Computed values

crystal & space group & method & calculated largest gap near E$_{F}$ [eV] & calculated energy gap between occupied and unoccupied states [eV] & lab value \\
\hline
fluorite-type strontium chloride & Fm$\bar{3}$m & HSE06 & 6.593 & 6.593 & band gap 7.5 eV \\